Task: estimate the MS1 result for an In3Ti2Hf3(11-20) slab (space group P6_3/mcm, no. 193) (8.2-Å-thick slab).
Answer: N(E) within ~0.2 eV of EF 1.441 states/eV per atom

Q: What does LDA give for WC-type ZrSe (space group P-6m2, no. 187)?
A: The N(E) within ~0.2 eV of EF is 0.124 states/eV per atom.

Q: What does r2SCAN give for a SnMn(10-10) slab (space group P6/mmm, no. 191) (12.3-Å-thick slab)?
A: The N(E) within ~0.2 eV of EF is 0.658 states/eV per atom, the spin polarization near the Fermi level is -26.43 % and the largest single-site spin moment (m_max) is 3.642 μ_B.

Task: estimate the mBEEF result for the (0001) surface of MgGa2 (space group P63/mmc) (10.2 Å film).
Answer: N(E) within ~0.2 eV of EF 0.371 states/eV per atom

Q: What does SOGGA give for NiDy2BaO5 (space group Immm, no. 71)?
A: The N(E) within ~0.2 eV of EF is 1.509 states/eV per atom, the spin polarization near the Fermi level is -94.04 % and the largest single-site spin moment (m_max) is 4.800 μ_B.

Q: What does r2SCAN give for the (100) surface of BaCoRhGe2 (space group I-4m2) (4.1 Å film)?
A: The N(E) within ~0.2 eV of EF is 0.673 states/eV per atom.

Q: What does PBEsol give for Al2CuAg2 (space group R-3m, no. 166)?
A: The N(E) within ~0.2 eV of EF is 0.303 states/eV per atom.

Q: What does BLYP give for a Ni3Ta2(100) slab (space group P4/nmm, no. 129) (6.3-Å-thick slab)?
A: The N(E) within ~0.2 eV of EF is 1.098 states/eV per atom.

Q: What does PBEsol give for the (110) surface of YSc2Cu (space group Cmcm) (4.2 Å film)?
A: The N(E) within ~0.2 eV of EF is 1.645 states/eV per atom.

Q: What does rMS-RPBEl give for a gamma-CuTi-type AgTi(101) slab (8.1-Å-thick slab) (remark: doubtful)?
A: The N(E) within ~0.2 eV of EF is 0.840 states/eV per atom.

Task: estimate the PBEsol result for an AgY2Se(110) slab (space group Cmcm, no. 63) (3.9-Å-thick slab).
Answer: N(E) within ~0.2 eV of EF 1.085 states/eV per atom

Task: estimate the MS1 result for Al2Pt2Ba (space group P4/nmm, no. 129).
Answer: N(E) within ~0.2 eV of EF 0.557 states/eV per atom

Task: estimate the r2SCAN+rVV10 result for a SnNiAuIn(010) slab (space group C2/m, no. 12) (6.2-Å-thick slab).
Answer: N(E) within ~0.2 eV of EF 0.479 states/eV per atom

Q: What does AM05 give for an AlRh5Ti4(110) slab (space group P4/mmm, no. 123) (8.2-Å-thick slab)?
A: The N(E) within ~0.2 eV of EF is 0.951 states/eV per atom.

Q: What does r2SCAN+rVV10 give for BaIrNiZn (space group R3m)?
A: The N(E) within ~0.2 eV of EF is 0.526 states/eV per atom and the ⟨vF⟩ is 3.910 10⁵ m/s.

Q: What does HISS give for an Au2RhBa5(100) slab (space group Pbam, no. 55) (9.0-Å-thick slab)?
A: The N(E) within ~0.2 eV of EF is 0.692 states/eV per atom.